DFT results

Calculations on RbCr3F9 (No. 191) with r²SCAN+U yield a Bader volume averaged over Rb sites of 28.7 Å³, a Bader volume averaged over Cr sites of 8.1 Å³ and a Bader volume averaged over F sites of 14.8 Å³.

Calculations on Ca4Zn2In (No. 166) with r2SCAN yield a Bader volume averaged over Ca sites of 18.0 Å³, a Bader volume averaged over Zn sites of 44.7 Å³ and a Bader volume averaged over In sites of 40.6 Å³.

Calculations on NdMo2SbO9 (No. 15) with r2SCAN yield a Bader volume averaged over Nd sites of 16.1 Å³, a Bader volume averaged over Mo sites of 11.1 Å³, a Bader volume averaged over Sb sites of 23.0 Å³ and a Bader volume averaged over O sites of 16.8 Å³.

With r²SCAN+rVV10, we obtain for C16H13N3S2 (No. 4) a Bader volume averaged over C sites of 10.1 Å³, a Bader volume averaged over H sites of 6.2 Å³, a Bader volume averaged over N sites of 15.3 Å³ and a Bader volume averaged over S sites of 26.5 Å³.

With r2SCAN, we obtain for Li3Cd2IrO6 (No. 12) a Bader volume averaged over Li sites of 3.3 Å³, a Bader volume averaged over Cd sites of 14.4 Å³, a Bader volume averaged over Ir sites of 11.1 Å³ and a Bader volume averaged over O sites of 13.7 Å³.

Calculations on NiSc3I3 (No. 11) with r²SCAN+rVV10 yield a Bader volume averaged over Ni sites of 26.8 Å³, a Bader volume averaged over Sc sites of 12.7 Å³ and a Bader volume averaged over I sites of 42.8 Å³.

Calculations on Sr2PtAg3Sn4 (No. 115) with r2SCAN yield a Bader volume averaged over Sr sites of 20.6 Å³, a Bader volume averaged over Pt sites of 27.9 Å³, a Bader volume averaged over Ag sites of 24.4 Å³ and a Bader volume averaged over Sn sites of 26.9 Å³.

Calculations on Hf2Rh3Zn2 (No. 12) with r2SCAN yield a Bader volume averaged over Hf sites of 13.0 Å³, a Bader volume averaged over Rh sites of 19.5 Å³ and a Bader volume averaged over Zn sites of 13.9 Å³.